First-principles data

Formula, Space group, System, Functional, Remark, Formation enthalpy [eV]
trigonal Hf3S4Te2, No. 164, "neutral tellurium-on-hafnium antisite (Te_Hf) (3-fold site), 36-atom supercell, referenced to the pure elements", r2SCAN+D3(BJ), -, 4.68
hexagonal Y4SnC2Bi, No. 187, "neutral yttrium vacancy (V_Y) (site 1 of 2), 32-atom supercell, referenced to the pure elements", DFT-PBEsol, doubtful, 4.78
orthorhombic Nb2MoVS8, No. 25, "neutral sulfur vacancy (Vac_S) (next to 1 Mo and 2 Nb), 24-atom supercell, referenced to the pure elements", SevenNet-l3i5 (machine-learned potential), doubtful: it includes the strain energy of another functional's geometry, 2.14
rhombohedral Hf2BTe, No. 166, "neutral boron vacancy (V_B), 28-atom supercell, referenced to the pure elements", MS-PBEl, doubtful: it includes the strain energy of another functional's geometry, 2.30
hexagonal LuFe4B, No. 191, "neutral lutetium-on-iron antisite (Lu_Fe) (12-fold site), 36-atom supercell, referenced to the pure elements", r2SCAN+rVV10, doubtful: it includes the strain energy of another functional's geometry, 2.52
Zr2Ti2NbN5, R3m, "neutral Nb-on-Zr antisite (site 2 of 2), 40-atom cell, from the pure elements", mBEEF, doubtful: it includes the strain energy of another functional's geometry, 1.32
tetragonal Pd5Au2Cu, No. 139, "neutral palladium-on-gold antisite (Pd_Au), 32-atom supercell, referenced to the pure elements", PET-OMAD-S (machine-learned potential), -, 0.20
rhombohedral SrCaNiZn, No. 160, "neutral zinc vacancy (V_Zn), 28-atom supercell, referenced to the pure elements", DFT-r2SCAN, -, 1.29
tetragonal Ga5PSb4, No. 82, "neutral antimony-on-phosphorus antisite (Sb_P), 40-atom supercell, referenced to the pure elements", DFT (LDA), doubtful: it includes the strain energy of another functional's geometry, 0.27
tetragonal La2MnPt9, No. 123, "neutral platinum vacancy (V_Pt) (site 3 of 4), 24-atom supercell, referenced to the pure elements", DFT-r2SCAN, doubtful: it includes the strain energy of another functional's geometry, 0.91
hexagonal Rh3Zn, No. 194, "neutral zinc vacancy (V_Zn), supercell of 24 atoms, under rhodium-rich conditions", DFT-r2SCAN, -, 2.00
tetragonal WPt6Ni, No. 123, "neutral nickel vacancy (V_Ni), 32-atom supercell, referenced to the pure elements", DFT-HSE06, doubtful: it includes the strain energy of another functional's geometry, 1.31
RbKPb2As2, P3m1, "neutral As vacancy (site 1 of 2), 24-atom cell, from the pure elements", MS1, -, 1.24
monoclinic CsK3Au2Sb2, No. 6, "neutral gold-on-cesium antisite (Au_Cs), 32-atom supercell, referenced to the pure elements", DFT-HSE06, doubtful: it includes the strain energy of another functional's geometry, 0.94
rhombohedral Sn4Bi2P, No. 166, "neutral tin vacancy (V_Sn) (3-fold site), 28-atom supercell, referenced to the pure elements", r2SCAN+SOC, doubtful, 0.28
tetragonal AgHg2InS4, No. 121, "neutral mercury vacancy (V_Hg), 32-atom supercell, referenced to the pure elements", DFT-r2SCAN, -, 2.46
hexagonal LaCu2Al3, No. 191, "neutral lanthanum vacancy (V_La), 72-atom supercell, referenced to the pure elements", r2SCAN+SOC, doubtful: it includes the strain energy of another functional's geometry, 4.24
Ta3Nb2W5, P2/m, "neutral W-on-Ta antisite (next to 1 Nb, 3 Ta and 4 W), 40-atom cell, from the pure elements", DFT-HSE06, doubtful: it includes the strain energy of another functional's geometry, -0.18
LaRhSi2, P21/m, "neutral La vacancy, 32-atom cell, from the pure elements", DFT-r2SCAN, -, 3.91
Al4Nb3C6, R-3m, "neutral C vacancy (next to 3 Al and 3 Nb), 52-atom cell, from the pure elements", DFT-HSE06, doubtful: it includes the strain energy of another functional's geometry, 0.90
orthorhombic NbMoSi, No. 62, "neutral niobium vacancy (V_Nb), 24-atom supercell, referenced to the pure elements", DFT-PBEsol, -, 3.04
trigonal CaPt3B, No. 162, "neutral argon interstitial defect (Ar_i), 30-atom supercell, referenced to the pure elements", rMS-RPBEl, doubtful: it includes the strain energy of another functional's geometry, 8.25
orthorhombic TiNb5Mo6, No. 71, "neutral molybdenum vacancy (V_Mo) (next to 6 Nb and 2 Ti), 24-atom supercell, referenced to the pure elements", DFT-PBEsol, -, 2.94
tetragonal Fr2AsCl5, No. 107, "neutral chlorine vacancy (V_Cl) (site 1 of 2), 32-atom supercell, referenced to the pure elements", N12, doubtful: it includes the strain energy of another functional's geometry, 1.92